{"compound": "BiSbTe4", "space_group": "C2/m, no. 12", "method": "DFT (PBEsol)", "formation energy [eV atom⁻¹]": -0.06}
{"compound": "Ta3Nb3C2N", "space_group": "P3, no. 143", "method": "PET-MAD-S 1.6 (machine-learned potential)", "formation energy [eV atom⁻¹]": -0.79}
{"compound": "Na2BaSi4", "space_group": "Ima2, no. 46", "method": "SevenNet-0+D3(BJ) (machine-learned potential)", "formation energy [eV atom⁻¹]": -0.21}
{"compound": "ordered Ta0.25Nb0.75P", "space_group": "Cm, no. 8", "method": "PET-OMat-S (machine-learned potential)", "formation energy [eV atom⁻¹]": -0.97}